formula, symmetry, system, functional, remark, result
3C-SiC, F-43m, "interstitial Si, 3C polytype, charge +1, spin 1/2, about Cs symmetry, nucleus: C with 4 Si at 1.89 to 1.91 Å, 2.68 Å from the atom with the most spin, mean of 2 alike", HSE06, this charge is never the stable one; the state is in doubt, isotropic ¹³C hyperfine coupling a 20.2 MHz; axial ¹³C hyperfine coupling b (A∥ = a + 2b) 3.61 MHz; net spin on the atom (in its Voronoi cell) 0.042 electrons; net s spin on the atom (in its PAW sphere) 0.003 electrons; net p spin on the atom (in its PAW sphere) 0.016 electrons
C, Fd-3m, "N on C's site next to a vacancy of C, charge -1, spin 1, about C3v symmetry, nucleus: C with 4 C at 1.53 to 1.55 Å, 2.44 Å from the atom with the most spin, mean of 3 alike", DD-PBE0 on HSE06 geometries, -, isotropic ¹³C hyperfine coupling a 13.6 MHz; axial ¹³C hyperfine coupling b (A∥ = a + 2b) 1.79 MHz; net spin on the atom (in its Voronoi cell) 0.027 electrons